Simulation summary

With r²SCAN, we obtain for the lanthanum iron gold carbide La2FeAuC (space group P4/mmm) a states at the Fermi level per eV per atom of its element (La 5d) of 0.75, a states at the Fermi level per eV per atom of its element (La 4f) of 0.072, a states at the Fermi level per eV per atom of its element (Fe 3d) of 0.47, a states at the Fermi level per eV per atom of its element (Au 5d) of 0.091 and a states at the Fermi level per eV per atom of its element (C 2p) of 0.060.
With r²SCAN, we obtain for Y2CuAg intermetallic (space group Fm-3m) a states at the Fermi level per eV per atom of its element (Y 4d) of 0.74, a states at the Fermi level per eV per atom of its element (Cu 3d) of 0.089 and a states at the Fermi level per eV per atom of its element (Ag 4d) of 0.057.
Calculations on Fe2TaIn intermetallic (space group Fm-3m) with r²SCAN yield a states at the Fermi level per eV per atom of its element (Fe 3d) of 0.52, a states at the Fermi level per eV per atom of its element (Ta 5d) of 0.18, a states at the Fermi level per eV per atom of its element (In 5s) of 0.010 and a states at the Fermi level per eV per atom of its element (In 5p) of 0.11.
With r²SCAN, we obtain for Zr2NiGa3 intermetallic (space group Cm) a states at the Fermi level per eV per atom of its element (Zr 4d) of 0.80, a states at the Fermi level per eV per atom of its element (Ni 3d) of 0.54, a states at the Fermi level per eV per atom of its element (Ga 4s) of 0.013 and a states at the Fermi level per eV per atom of its element (Ga 4p) of 0.16.
With r²SCAN, we obtain for La3Rh4Zn7 intermetallic (space group C2/m) a states at the Fermi level per eV per atom of its element (La 5d) of 0.65, a states at the Fermi level per eV per atom of its element (La 4f) of 0.077, a states at the Fermi level per eV per atom of its element (Rh 4d) of 0.40 and a states at the Fermi level per eV per atom of its element (Zn 3d) of 0.009.
With r²SCAN, we obtain for Pd7Au3In (space group P1) a states at the Fermi level per eV per atom of its element (Pd 4d) of 0.46, a states at the Fermi level per eV per atom of its element (Au 5d) of 0.12, a states at the Fermi level per eV per atom of its element (In 5s) of 0.082 and a states at the Fermi level per eV per atom of its element (In 5p) of 0.22.
With r²SCAN, we obtain for EuPt4Ag (space group F-43m) a states at the Fermi level per eV per atom of its element (Eu 5d) of 0.47, a states at the Fermi level per eV per atom of its element (Eu 4f) of 2.02, a states at the Fermi level per eV per atom of its element (Pt 5d) of 0.60 and a states at the Fermi level per eV per atom of its element (Ag 4d) of 0.024.
Calculations on Ba2GeIr3O12 (space group R-3m) with r²SCAN yield a states at the Fermi level per eV per atom of its element (Ba 5d) of 0.020, a states at the Fermi level per eV per atom of its element (Ge 4s) of 0.003, a states at the Fermi level per eV per atom of its element (Ge 4p) of 0.003, a states at the Fermi level per eV per atom of its element (Ir 5d) of 0.28 and a states at the Fermi level per eV per atom of its element (O 2p) of 0.062.
Calculations on the zirconium arsenide Zr3As2 (space group Pnma) with r²SCAN yield a states at the Fermi level per eV per atom of its element (Zr 4d) of 0.76, a states at the Fermi level per eV per atom of its element (As 4s) of 0.009 and a states at the Fermi level per eV per atom of its element (As 4p) of 0.081.
With r²SCAN, we obtain for the palladium indium germanide Pd8In2Ge (space group Immm) a states at the Fermi level per eV per atom of its element (Pd 4d) of 0.24, a states at the Fermi level per eV per atom of its element (In 5s) of 0.069, a states at the Fermi level per eV per atom of its element (In 5p) of 0.38, a states at the Fermi level per eV per atom of its element (Ge 4s) of 0.053 and a states at the Fermi level per eV per atom of its element (Ge 4p) of 0.41.
Calculations on the cesium uranium neptunium sulfide Cs3U3NpS8 (space group R-3m) with r2SCAN+rVV10 yield a states at the Fermi level per eV per atom of its element (U 6d) of 0.17, a states at the Fermi level per eV per atom of its element (U 5f) of 0.78, a states at the Fermi level per eV per atom of its element (Np 6d) of 0.15, a states at the Fermi level per eV per atom of its element (Np 5f) of 0.095 and a states at the Fermi level per eV per atom of its element (S 3p) of 0.049.
With r2SCAN+rVV10, we obtain for the yttrium bismuth sulfide Y5Bi4S (space group I4/m) a states at the Fermi level per eV per atom of its element (Y 4d) of 0.38, a states at the Fermi level per eV per atom of its element (Bi 6s) of 0.002, a states at the Fermi level per eV per atom of its element (Bi 6p) of 0.080 and a states at the Fermi level per eV per atom of its element (S 3p) of 0.028.
Calculations on CaMg2Cu4 intermetallic (space group I4/mmm) with r²SCAN yield a states at the Fermi level per eV per atom of its element (Ca 3d) of 0.44 and a states at the Fermi level per eV per atom of its element (Cu 3d) of 0.062.
With r2SCAN+rVV10, we obtain for SrPt4Bi12 intermetallic (space group Im-3) a states at the Fermi level per eV per atom of its element (Sr 4d) of 0.32, a states at the Fermi level per eV per atom of its element (Pt 5d) of 0.37, a states at the Fermi level per eV per atom of its element (Bi 6s) of 0.077 and a states at the Fermi level per eV per atom of its element (Bi 6p) of 0.45.
Calculations on LaRh2GeN (space group Cmcm) with r²SCAN yield a states at the Fermi level per eV per atom of its element (La 5d) of 0.29, a states at the Fermi level per eV per atom of its element (La 4f) of 0.13, a states at the Fermi level per eV per atom of its element (Rh 4d) of 1.04, a states at the Fermi level per eV per atom of its element (Ge 4s) of 0.059, a states at the Fermi level per eV per atom of its element (Ge 4p) of 0.22 and a states at the Fermi level per eV per atom of its element (N 2p) of 0.61.
With r²SCAN, we obtain for Sr5MgGa4 intermetallic (space group P4/mmm) a states at the Fermi level per eV per atom of its element (Sr 4d) of 0.47, a states at the Fermi level per eV per atom of its element (Ga 4s) of 0.040 and a states at the Fermi level per eV per atom of its element (Ga 4p) of 0.66.